{"compound": "SiH3N(CH3)2* → N(CH3)2* + SiH3* on Si-terminated IrSi(011) (lattice parameters b < a < c)", "method": "harmonic transition-state theory on r2SCAN+rVV10//rev-vdW-DF2", "remark": "the same calculation in rev-vdW-DF2 missed its lab check on barriers; it probably has a faster way to split; only an estimate, as no saddle converged", "common logarithm of the rate constant of the back reaction in s⁻¹ per site, at 300 °C and unit coverages": 1.9, "base-10 logarithm of the reactive sticking coefficient at 300 °C": 0.0}
{"compound": "the reaction cyclo[C(CH2CH3)(SiCl2)CHCHCHCH]* → cyclo[C(CH2CH3)(SiCl)CHCHCHCH]* + Cl* on Ni/Si-terminated NiSi(111)", "method": "harmonic transition-state theory on optB88-vdW//rev-vdW-DF2", "remark": "the same calculation in rev-vdW-DF2 missed its lab check on barriers; the surface itself rearranges; the saddle has no imaginary mode on a rigid slab; the barrier may be too low, as DFT didn't follow the whole path", "common logarithm of the rate constant of the back reaction in s⁻¹ per site, at 300 °C and unit coverages": 6.5}
{"compound": "Al(CH3)2F(ads) → Al(CH3)2(ads) + F(ads) on the Mo(110) surface", "method": "harmonic transition-state theory on optB88-vdW//rev-vdW-DF2", "remark": "the same calculation in rev-vdW-DF2 missed its lab check on barriers", "common logarithm of the rate constant of the back reaction in s⁻¹ per site, at 300 °C and unit coverages": 11.5, "base-10 logarithm of the reactive sticking coefficient at 300 °C": 0.0}
{"compound": "Mo(NH2)(HI)I* dissociation to Mo(NH2)I* + HI* on β-Mo2N(001) (Mo/N termination)", "method": "harmonic transition-state theory on rev-vdW-DF2", "remark": "this method missed its lab check on barriers; the program warned about an electronic state", "common logarithm of the rate constant of the back reaction in s⁻¹ per site, at 300 °C and unit coverages": 8.7}
{"compound": "reaction H2O* + O* → 2 OH* on Ru(0001) precovered with 11.8 O per nm²", "system": "1.02 nm² surface supercell", "method": "harmonic transition-state theory on RPBE//rev-vdW-DF2", "common logarithm of the rate constant of the back reaction in s⁻¹ per site, at 300 °C and unit coverages": 7.9}
{"compound": "Ti(CH3)Cl2(ads) → TiCl2(ads) + CH3(ads) on C54-phase TiSi2(111) with Si termination", "method": "harmonic transition-state theory on RPBE//rev-vdW-DF2", "common logarithm of the rate constant of the back reaction in s⁻¹ per site, at 300 °C and unit coverages": 6.6}
{"compound": "reaction between adsorbed Al(CH3CH(CH2)CH3)2 and adsorbed TaCl5 yielding Al(CH3CH(CH2)CH3)2Cl and TaCl4 adsorbates on aluminum-terminated Al3Ta(110)", "method": "harmonic transition-state theory on optB88-vdW//rev-vdW-DF2", "remark": "the same calculation in rev-vdW-DF2 missed its lab check on barriers; a pose with a barely broken bond is lower; the program warned about an electronic state", "common logarithm of the rate constant of the back reaction in s⁻¹ per site, at 300 °C and unit coverages": 0.4}
{"compound": "acac* + N2H4* → Hacac* + NH2NH* on Rh(111)", "system": "Hacac: acetylacetone (enol), acac: acetylacetonate", "method": "harmonic transition-state theory on r2SCAN+rVV10//rev-vdW-DF2", "remark": "the same calculation in rev-vdW-DF2 missed its lab check on barriers; the slab's lower magnetic state isn't used", "common logarithm of the rate constant of the back reaction in s⁻¹ per site, at 300 °C and unit coverages": 8.7}
{"compound": "dissociation of adsorbed SiF3N(CH3)2 into adsorbed N(CH3)2 and SiF3 on Si-terminated hexagonal MoSi2(10-11)", "method": "harmonic transition-state theory on RPBE//rev-vdW-DF2", "remark": "the saddle is mainly another motion than the bond's breaking", "common logarithm of the rate constant of the back reaction in s⁻¹ per site, at 300 °C and unit coverages": 3.4, "base-10 logarithm of the reactive sticking coefficient at 300 °C": -15.9}
{"compound": "AlClI2* → AlClI* + I* on Al/Co-terminated CoAl(110)", "method": "harmonic transition-state theory on rev-vdW-DF2", "remark": "this method missed its lab check on barriers; a bond is so stretched that an adsorbate may be little more than its pieces", "common logarithm of the rate constant of the back reaction in s⁻¹ per site, at 300 °C and unit coverages": 6.9}